Computed values

| compound | system | functional | remark | result |
|---|---|---|---|---|
| ZnTe (F-43m) with Ga on 1.56% of the Zn sites (2.8×10²⁰ cm⁻³) | periodic array of neutral dopants, at the undoped r2SCAN+rVV10 lattice | r²SCAN | not checked against measurements | mean linear lattice strain if the cell were freed 0.105 %; linear lattice strain per dopant density 3.77 Å³; calculated change in the band gap from the dopants' lattice strain alone -0.016 eV |
| surface reaction NH3(ads) + F(ads) → NH2(ads) + HF(ads) on Co/Si-terminated CoSi2(110) | - | harmonic transition-state theory on optB88-vdW//rev-vdW-DF2 | the same calculation in rev-vdW-DF2 missed its lab check on barriers | log10 of the forward rate constant in s⁻¹ (200 °C, per site at unit coverages) -2.2; log10 of the forward rate constant in s⁻¹ (300 °C, per site at unit coverages) 0.4; log10 of the forward rate constant in s⁻¹ (400 °C, per site at unit coverages) 2.3; log10 of the backward rate constant in s⁻¹ (300 °C, per site at unit coverages) 8.2 |